Relaxed structures from a DFT study of these cases:
- a single Cu adatom on Si(111), with one CH3 on each top Si atom
- a 2-atom Cu cluster on Si(111), with one CH3 on each top Si atom
- a 3-atom Cu cluster on Si(111), with one CH3 on each top Si atom
- a 4-atom Cu cluster on Si(111), with one CH3 on each top Si atom
- a 5-atom Cu cluster on Si(111), with one CH3 on each top Si atom
- a 6-atom Cu cluster on Si(111), with one CH3 on each top Si atom

They can include metastable forms and reference structures, such as a clean host or a free molecule. Learned potentials proposed many of the starting structures, and made any amorphous part.

A slab (C9Cu4H36Si54, net moment 2 μB), relaxed in r2SCAN+rVV10 with the first 27 atoms held:
103
Lattice="11.531 0 0 -5.7655 9.9861 0 0 0 29.4" pbc="T T F"
H 1.919 1.111 2
H 5.762 1.111 2
H 9.606 1.111 2
H -0.003 4.44 2
H 3.841 4.44 2
H 7.684 4.44 2
H -1.925 7.769 2
H 1.919 7.769 2
H 5.762 7.769 2
Si 1.919 1.111 3.496
Si 5.762 1.111 3.496
Si 9.606 1.111 3.496
Si -0.003 4.44 3.496
Si 3.841 4.44 3.496
Si 7.684 4.44 3.496
Si -1.925 7.769 3.496
Si 1.919 7.769 3.496
Si 5.762 7.769 3.496
Si 3.841 0.002 4.28
Si 7.684 0.002 4.28
Si 11.528 0.002 4.28
Si 1.919 3.33 4.28
Si 5.762 3.33 4.28
Si 9.606 3.33 4.28
Si -0.003 6.659 4.28
Si 3.841 6.659 4.28
Si 7.684 6.659 4.28
Si 0.001 0.006 6.64
Si 3.835 0.005 6.639
Si 1.918 3.324 6.641
Si 5.754 3.328 6.632
Si 9.61 3.325 6.633
Si -3.844 6.668 6.633
Si 0.015 6.666 6.615
Si 3.828 6.669 6.618
Si 1.916 9.966 6.613
Si 3.841 2.222 7.449
Si 7.679 2.193 7.392
Si 1.923 5.544 7.417
Si -1.903 5.56 7.397
Si 5.747 5.563 7.402
Si -3.847 8.878 7.447
Si -0.01 8.877 7.417
Si 3.844 8.884 7.417
Si -0.007 2.223 7.451
Cu 7.677 4.446 8.963
Si 7.669 2.108 9.732
Si -1.825 5.601 9.741
Si -0.007 2.229 9.819
Si 3.843 2.223 9.814
Si 1.931 5.548 9.765
Si 5.678 5.616 9.751
Si -3.852 8.879 9.811
Si -0.019 8.873 9.765
Si 3.835 8.898 9.764
Si 1.916 7.773 10.549
Si 1.917 1.115 10.596
Si 5.748 1.076 10.609
Si 9.607 1.101 10.62
Si 3.827 4.445 10.614
Si 0.036 4.454 10.613
Si -1.92 7.783 10.614
Si 5.733 7.804 10.606
Cu 8.979 3.67 10.934
Cu 6.406 3.709 10.965
Cu 7.709 5.897 10.976
C 5.731 0.962 12.514
C 9.574 1.006 12.526
C 1.917 1.111 12.501
C 0.147 4.505 12.518
C 3.772 4.505 12.521
C -1.833 7.802 12.52
C 1.92 7.772 12.454
C 5.657 7.867 12.511
Si 7.713 4.413 12.721
H 2.556 6.975 12.841
H 0.914 7.62 12.846
H 2.293 8.72 12.843
H 6.282 0.088 12.863
H 10.066 0.103 12.891
H 2.506 0.278 12.89
H 4.704 0.888 12.875
H 0.902 1.017 12.891
H 8.54 1.007 12.876
H 2.344 2.037 12.893
H 0.707 3.642 12.882
H 2.747 4.497 12.894
H 0.649 5.409 12.862
H 4.265 5.412 12.875
H -1.282 6.927 12.87
H 6.226 7.041 12.944
H 4.628 7.805 12.868
H -1.334 8.699 12.889
H 6.09 8.8 12.874
H 6.178 1.857 12.955
H 10.063 1.877 12.967
H 4.309 3.658 12.951
H -0.851 4.466 12.961
H -2.832 7.75 12.957
C 7.798 4.351 14.61
H 7.869 3.317 14.959
H 8.672 4.894 14.979
H 6.908 4.799 15.058

A slab (C9Cu5H36Si54), relaxed in r2SCAN+rVV10 with the first 27 atoms held:
104
Lattice="11.531 0 0 -5.7655 9.9861 0 0 0 29.4" pbc="T T F"
H 1.919 1.111 2
H 5.762 1.111 2
H 9.606 1.111 2
H -0.003 4.44 2
H 3.841 4.44 2
H 7.684 4.44 2
H -1.925 7.769 2
H 1.919 7.769 2
H 5.762 7.769 2
Si 1.919 1.111 3.496
Si 5.762 1.111 3.496
Si 9.606 1.111 3.496
Si -0.003 4.44 3.496
Si 3.841 4.44 3.496
Si 7.684 4.44 3.496
Si -1.925 7.769 3.496
Si 1.919 7.769 3.496
Si 5.762 7.769 3.496
Si 3.841 0.002 4.28
Si 7.684 0.002 4.28
Si 11.528 0.002 4.28
Si 1.919 3.33 4.28
Si 5.762 3.33 4.28
Si 9.606 3.33 4.28
Si -0.003 6.659 4.28
Si 3.841 6.659 4.28
Si 7.684 6.659 4.28
Si 0.001 -0.001 6.645
Si 3.826 0.009 6.646
Si -1.914 3.321 6.635
Si 1.916 3.324 6.644
Si 5.747 3.362 6.613
Si 0.005 6.663 6.619
Si 3.815 6.673 6.63
Si 7.654 6.653 6.615
Si 1.918 9.98 6.619
Si 3.852 2.24 7.441
Si 7.664 2.22 7.371
Si 1.911 5.54 7.434
Si -1.927 5.562 7.376
Si 5.719 5.576 7.432
Si -3.855 8.854 7.446
Si -0.008 8.881 7.396
Si 3.84 8.888 7.434
Si 0.003 2.211 7.463
Cu 7.377 4.649 8.901
Si 7.62 2.247 9.706
Si -1.944 5.608 9.715
Cu 5.309 5.808 9.695
Si 0.01 8.876 9.736
Si -0.003 2.212 9.835
Si 3.849 2.232 9.801
Si 1.891 5.548 9.789
Si -3.852 8.852 9.808
Si 3.814 8.918 9.787
Si 1.951 1.086 10.61
Si 5.765 1.08 10.569
Si 9.54 1.184 10.596
Si -0.072 4.442 10.602
Si -1.878 7.791 10.591
Si 1.912 7.77 10.569
Si 3.664 4.369 10.848
Cu 7.494 6.332 10.82
Cu 6.017 3.729 10.867
Si 5.712 7.987 10.862
Cu 8.453 4.018 10.963
Si 5.371 5.816 12.076
C 2.186 0.96 12.504
C 5.833 1.026 12.47
C 9.4 1.268 12.501
C -0.184 4.437 12.509
C -1.748 7.734 12.493
C 1.93 7.73 12.465
H 2.129 3.412 12.575
C 3 4.058 12.608
C 5.641 8.76 12.604
H 5.743 9.839 12.552
Si 7.342 4.77 12.72
H 6.718 0.487 12.804
H 3.089 1.488 12.797
H 8.636 1.998 12.77
H -1.227 4.567 12.803
H -1.273 6.801 12.796
H 2.807 7.172 12.804
H -3.467 9.902 12.79
H 9.139 0.304 12.934
H 4.954 0.531 12.88
H 5.884 2.035 12.892
H 0.154 3.484 12.918
H 1.034 7.249 12.86
H -1.153 8.562 12.881
H 1.982 8.731 12.891
H 10.337 1.591 12.955
H 0.417 5.222 12.965
H -2.732 7.759 12.964
H 1.359 1.375 13.081
H 2.718 4.996 13.085
H 4.691 8.521 13.081
H 3.767 3.586 13.226
H 6.439 8.358 13.232
C 7.451 4.849 14.612
H 8.437 4.521 14.949
H 7.272 5.861 14.979
H 6.701 4.193 15.062

A slab (C9Cu6H36Si54), relaxed in r2SCAN+rVV10 with the first 27 atoms held:
105
Lattice="11.531 0 0 -5.7655 9.9861 0 0 0 29.4" pbc="T T F"
H 1.919 1.111 2
H 5.762 1.111 2
H 9.606 1.111 2
H -0.003 4.44 2
H 3.841 4.44 2
H 7.684 4.44 2
H -1.925 7.769 2
H 1.919 7.769 2
H 5.762 7.769 2
Si 1.919 1.111 3.496
Si 5.762 1.111 3.496
Si 9.606 1.111 3.496
Si -0.003 4.44 3.496
Si 3.841 4.44 3.496
Si 7.684 4.44 3.496
Si -1.925 7.769 3.496
Si 1.919 7.769 3.496
Si 5.762 7.769 3.496
Si 3.841 0.002 4.28
Si 7.684 0.002 4.28
Si 11.528 0.002 4.28
Si 1.919 3.33 4.28
Si 5.762 3.33 4.28
Si 9.606 3.33 4.28
Si -0.003 6.659 4.28
Si 3.841 6.659 4.28
Si 7.684 6.659 4.28
Si 3.839 0.009 6.646
Si 5.76 3.318 6.64
Si 9.607 3.316 6.623
Si 7.698 6.62 6.578
Si 0.013 6.657 6.634
Si 3.828 6.652 6.616
Si 1.898 9.956 6.615
Si 11.502 0.004 6.653
Si 1.914 3.317 6.651
Si 7.692 2.181 7.384
Si 1.926 5.536 7.435
Si 5.755 5.561 7.386
Si -3.854 8.895 7.434
Si -0.026 8.868 7.449
Si 3.819 8.862 7.411
Si -0.018 2.227 7.472
Si 3.84 2.223 7.471
Si -1.865 5.519 7.454
Cu -3.216 7.015 8.832
Cu 8.059 4.551 9.061
Si 7.767 2.215 9.716
Si 5.887 5.658 9.733
Si -0.026 2.248 9.845
Si 3.893 2.266 9.847
Si 1.998 5.547 9.786
Cu -1.419 5.758 9.809
Si -0.032 8.896 9.807
Si 3.79 8.88 9.752
Si -3.904 9.01 9.876
Si 9.604 1.056 10.631
Si 1.92 1.218 10.637
Si 5.839 1.164 10.615
Si 3.993 4.502 10.602
Si 1.885 7.764 10.569
Si 5.697 7.851 10.607
Si 0.209 4.386 10.842
Si -1.956 7.944 10.872
Cu 9.403 3.617 10.951
Cu 6.841 3.904 11.022
Cu 7.872 6.121 11.072
Si -1.54 5.726 12.187
C 9.546 0.866 12.528
C 1.725 1.028 12.53
C 5.973 1.202 12.521
H 1.798 3.483 12.543
C 4.073 4.535 12.512
C 1.813 7.735 12.465
C 5.602 7.785 12.508
C 0.911 4.107 12.593
C -1.868 8.682 12.634
H -1.914 9.766 12.588
H 6.873 1.747 12.804
Si 8.105 4.5 12.79
H 5.1 4.739 12.823
H 4.893 7.016 12.814
H 0.967 7.115 12.775
H -4.188 9.967 12.786
H 3.214 9.966 12.812
H 10.556 0.758 12.921
H 0.856 1.585 12.867
H 3.786 3.575 12.94
H 3.415 5.293 12.935
H 2.725 7.335 12.908
H 6.567 7.524 12.947
H 1.654 8.734 12.869
H 5.274 8.738 12.921
H 6.011 0.207 12.954
H 5.126 1.728 12.966
H 9.102 1.742 12.999
H 2.587 1.392 13.091
H 1.184 5.051 13.061
H -0.937 8.386 13.118
H 0.168 3.62 13.228
H -2.693 8.315 13.246
C 7.983 4.436 14.682
H 7.636 3.448 14.994
H 7.253 5.169 15.033
H -2.592 4.641 15.165
